{"formula": "BaIr2O6", "sg": "P-31m", "xc": "r2SCAN meta-GGA", "DOS within ~0.2 eV of EF [states/eV per atom]": 0.499}
{"formula": "CoNiGe4", "sg": "R-3m", "xc": "DFT-LDA", "cell volume per atom [A^3/atom]": 14.3}
{"formula": "Al4SbAs3", "sg": "P21", "xc": "r2SCAN meta-GGA", "cell volume per atom [A^3/atom]": 22.5}
{"formula": "BaIr2BAs", "sg": "I4mm", "xc": "r2SCAN+D3(BJ)", "cell volume per atom [A^3/atom]": 19.1}
{"formula": "Y2Ni2Sn", "sg": "Immm", "xc": "r2SCAN meta-GGA", "density ρ [g/cm3]": 6.928, "mean nearest-neighbour (NN) spacing [Å]": 2.664, "lattice parameter a [Å]": 4.260, "lattice constant b [Å]": 5.599, "c-axis lattice parameter [Å]": 8.317, "avg. NN distance at the Ni site (10 neighbors) [Å]": 2.871}
{"formula": "ZrSHCl", "sg": "R3m", "xc": "PET-OMat-S+D3(BJ) (machine-learned potential)", "incompressibility [GPa]": 51}
{"formula": "Y2LuAlO6", "sg": "R-3", "xc": "r2SCAN meta-GGA", "ΔHf [eV/atom]": -3.64}
{"formula": "SiC", "sg": "C2/m", "xc": "HSE06 hybrid DFT", "lowest zone-centre optic mode frequency (negative when imaginary) [1/cm]": 229.7}
{"formula": "CuGaSn", "sg": "F-43m", "xc": "DFT (PBEsol)", "cell volume per atom [A^3/atom]": 18.7}
{"formula": "HfAgZn", "sg": "P-6m2", "xc": "SevenNet-0 (machine-learned potential)", "ΔHf [eV/atom]": -0.10}
{"formula": "Zr4Pd4Li3Ag", "sg": "Imm2", "xc": "r2SCAN meta-GGA", "average distance d_avg from Li to the 10 nearest atoms [Å]": 2.859}
{"formula": "WC-type ZrTe", "case": "uniaxial strain ε = +1.5% along [11-20]", "xc": "r2SCAN meta-GGA", "theoretical energy band gap [eV]": 0.00}
{"formula": "In2GaAlP4", "sg": "Pm", "xc": "HSE06 hybrid DFT", "lowest zone-centre optic mode frequency (negative when imaginary) [1/cm]": 59.15}
{"formula": "Zr2P2O", "sg": "C2/m", "case": "-3% equibiaxial strain in (100)", "xc": "r2SCAN meta-GGA", "remark": "without LO-TO splitting", "highest-frequency Γ mode without LO–TO splitting [1/cm]": 599}
{"formula": "Ca3GaAsO3", "sg": "P63/mmc", "xc": "BLYP", "conduction-band effective mass [m_0]": 0.15}
{"formula": "TiSnS3Se", "sg": "Pm", "case": "at 2 GPa", "xc": "r2SCAN+D3(BJ)", "cell volume per atom [A^3/atom]": 20.9}